crystal & space group & case & functional & remark & result \\
\hline
Ca3 Pd2 & R$\bar{3}$ & neutral missing calcium atom (V$_{\mathrm{Ca}}$) (4-fold site), 30-atom supercell & PBEsol & - & density of states within about 0.4 eV of the Fermi level 0.434 states/eV per atom \\
Ir1 Sn1 Y1 & Pnma & palladium substitutional on iridium (Pd$_{\mathrm{Ir}}$), sublattice concentration 1/8 & r2SCAN & - & density of states within about 0.4 eV of the Fermi level 0.534 states/eV per atom \\
ZrTaS2Te2 & P3m1 & neutral Ta-on-Zr antisite, 24-atom cell & r2SCAN & - & density of states within about 0.4 eV of the Fermi level 0.506 states/eV per atom \\
Ag3Zn3In & P63/m & - & r2SCAN & - & density of states within about 0.4 eV of the Fermi level 0.235 states/eV per atom \\
rocksalt zirconium(IV) carbide & - & cadmium substitutional on zirconium (Cd$_{\mathrm{Zr}}$), 25% Cd doping & WC & - & density of states within about 0.4 eV of the Fermi level 0.340 states/eV per atom \\
Ba3 O12 Ta4 & Im$\bar{3}$m & antimony substitutional on tantalum (Sb$_{\mathrm{Ta}}$), sublattice concentration 1/8 & r²SCAN+SOC & - & density of states within about 0.4 eV of the Fermi level 0.097 states/eV per atom \\
Nb2Cr3Al & R-3m & Cd substituting for Al, 1 in 4 & LDA & - & density of states within about 0.4 eV of the Fermi level 0.717 states/eV per atom \\
Hf1 O8 Ti2 W1 & P$\bar{4}$m2 & nitrogen substitutional on oxygen (N$_{\mathrm{O}}$) (next to 1 Ti and 2 W), 3.12% N doping & PBEsol & - & density of states within about 0.4 eV of the Fermi level 0.247 states/eV per atom \\
MoNi2Si3 & R3m & - & BEEF-vdW & - & density of states within about 0.4 eV of the Fermi level 0.475 states/eV per atom \\
La3 P1 Se2 & Immm & neutral missing lanthanum atom (V$_{\mathrm{La}}$) (site 1 of 2), 30-atom supercell & r2SCAN & - & density of states within about 0.4 eV of the Fermi level 0.407 states/eV per atom \\
N1 O5 Sc5 & C2/m & neutral missing scandium atom (V$_{\mathrm{Sc}}$) (site 1 of 3), 33-atom supercell & vdW-DF & - & density of states within about 0.4 eV of the Fermi level 0.210 states/eV per atom \\
Hf2 S4 Se2 Ta1 & P$\bar{1}$ & chlorine substitutional on selenium (Cl$_{\mathrm{Se}}$), sublattice concentration 1/8 & HSE06+D3(BJ) & - & density of states within about 0.4 eV of the Fermi level 0.198 states/eV per atom \\
Ca1 Mg4 Sn3 & P4/mmm & cadmium substitutional on magnesium (Cd$_{\mathrm{Mg}}$), 12.5% Cd doping & AM05 & - & density of states within about 0.4 eV of the Fermi level 0.283 states/eV per atom \\
Y6AuAg5 & P2/m & La substituting for Y (14-fold site), 1 in 12 & PBEsol & - & density of states within about 0.4 eV of the Fermi level 0.811 states/eV per atom \\
Sc5 Si6 & P2/m & - & LDA & - & density of states within about 0.4 eV of the Fermi level 0.464 states/eV per atom \\
Cu1 Ga1 Zr1 & F$\bar{4}$3m & hafnium substitutional on zirconium (Hf$_{\mathrm{Zr}}$), sublattice concentration 1/8 & HSE06 & - & density of states within about 0.4 eV of the Fermi level 0.178 states/eV per atom \\
A15 V$_3$Ni & - & - & PBEsol & - & density of states within about 0.4 eV of the Fermi level 1.323 states/eV per atom \\
Al1 La1 Pd4 & Cmmm & - & HISS & - & density of states within about 0.4 eV of the Fermi level 0.270 states/eV per atom \\
Bi1 Co1 La4 Sn1 & P2$_1$/m & - & r2SCAN & - & density of states within about 0.4 eV of the Fermi level 0.542 states/eV per atom \\
Fe2 Ir1 Pt3 Rh3 & Cm & - & r2SCAN & not the ground state & density of states within about 0.4 eV of the Fermi level 0.935 states/eV per atom; spin polarisation near the Fermi level -1.71 %; largest spin moment on one atom 3.471 μB \\
Pt2AuTe3 & P-3m1 & - & HSE12 & - & density of states within about 0.4 eV of the Fermi level 0.260 states/eV per atom \\
RuNi2Cu & P-6m2 & neutral Ni vacancy, 36-atom cell & r2SCAN & - & density of states within about 0.4 eV of the Fermi level 1.124 states/eV per atom \\
Co3 Cr1 & P4/mmm & - & PBEsol & - & density of states within about 0.4 eV of the Fermi level 1.382 states/eV per atom; spin polarisation near the Fermi level -16.65 %; largest spin moment on one atom 1.526 μB \\
Ni1 S6 Ta2 & - & neutral missing sulfur atom (V$_{\mathrm{S}}$) (next to 1 Ni) in a sheet, 27-atom supercell & PBEsol & - & density of states within about 0.4 eV of the Fermi level 0.311 states/eV per atom; spin polarisation near the Fermi level 0.66 %; largest spin moment on one atom 0.160 μB \\